Simulation summary

MACE-MPA-0 (machine-learned potential) run on CoNi2S4 (I4_1/amd), neutral Co self-interstitial (Co_i), 28-atom supercell, elemental reference states finished: defect formation energy = 0.0 eV
PBEsol run on zinc germanium arsenide (ZnGeAs2) (R3m), neutral Li interstitial (Li_i), 28-atom supercell, elemental reference states finished: defect formation energy = -0.9 eV
r2SCAN run on ordered Mg0.8Zn0.2O (R-3m), neutral Zn on the Mg site (Zn_Mg) (site 2 of 2), 40-atom supercell, elemental reference states finished: defect formation energy = 2.9 eV
PBE run on LiAg (P3m1), neutral vacancy on the Li sublattice (V_Li) (site 1 of 2), 36-atom supercell, Ag-rich conditions finished: defect formation energy = 0.5 eV